Calculated properties

DFT-PBEsol gives randomly distributed N interstitials in cobalt monosilicide in P213, cubic (3.1 per 100 lattice sites, begun with parallel moments) a density of 6.71 g/cm³ and a volume change from the perfect crystal with as many sites (uncertain by 0.5 points or more) of 3.1 %. rev-vdW-DF2 gives solid Os2(C5H4Me)2(CO)4 (molecular crystal, space group P21/c, 2 formula units per primitive cell, hypothetical packing copied from the Ru analogue) a density of 2.857 g/cm³, a lattice constant along the unique axis of 11.875 Å and a lowest optical phonon wavenumber at Γ of 16 cm-1. DFT-PBEsol gives atomic site-swapping disorder in platinum dialuminide in Fm-3m, cubic (long-range order parameter 0.74, where 1 is ordered and 0 random) a density of 7.94 g/cm³ and a volume change from the perfect crystal with as many sites (uncertain by 0.5 points or more) of 1.7 %. r2SCAN+rVV10 gives m-phase HfO2 (P21/c) containing calcium at 3.12% and molybdenum at 3.12% of all cations (stress-free, one quasi-random Hf30CaMoO64 cell) a density of 9.867 g/cm³ and an effective polar phonon frequency of 340 cm-1. DFT-PBEsol predicts that randomly placed Rh atoms on Ru sites in RuAl in Pm-3m (25.0 per 100 lattice sites, or 50% of the Ru sites) has a density of 8.15 g/cm³ and a volume change from the perfect crystal with as many sites (uncertain by 0.5 points or more) of -0.4 %. DFT-PBEsol predicts that randomly placed F atoms on Rh sites in Rh in Fm-3m (2.9 per 100 lattice sites) (remark: many defects may have changed form on relaxing) has a density of 12.4 g/cm³ and a volume change from the perfect crystal with as many sites (uncertain by 0.5 points or more) of -0.2 %. rev-vdW-DF2 gives solid Fe(C7H8BO2)(C5H5) (C7H8BO2 has SMILES c1cc[c-](B2OCCO2)c1) (molecular crystal, space group P212121, 4 formula units per primitive cell) a density of 1.638 g/cm³, a shortest lattice constant of 5.772 Å, a middle lattice constant of 9.795 Å, a longest lattice constant of 18.358 Å and a lowest optical phonon wavenumber at Γ of 30 cm-1. DFT-PBEsol gives random substitution of aluminum by zinc in copper dialuminide in I4/mcm, tetragonal (6.2 per 100 lattice sites, or 9% of the Al sites) a density of 4.80 g/cm³ and a volume change from the perfect crystal with as many sites (uncertain by 0.5 points or more) of -0.7 %.